DFT results

r²SCAN-L predicts that NiAgIn4 in P4/mmm has a formation energy from the elements of -0.09 eV/atom. r²SCAN+D3(BJ) gives VF₂Cl₂ in P2/c (under an applied pressure of 4.5 GPa) a mean atomic volume of 15.9 Å3/atom.